Calculated properties

Task: estimate the DFT (r2SCAN) result for HgZnS2 in Pmn21.
Answer: max. longitudinal piezo coefficient e 0.47 C/m², highest longitudinal piezoelectric charge constant d 7.0 pC/N, highest shear-mode piezoelectric charge coefficient 15.8 pC/N, hydrostatic piezoelectric strain coefficient (magnitude) 0.4 pC/N, longitudinal piezoelectric g constant maximised over direction 55.1 mV m/N and largest electromechanical coupling k_t² 1.6 %